According to DFT-r2SCAN, Mo1 V2 Zn1 (P4/mmm) has a ΔE_hull of 67 meV per atom.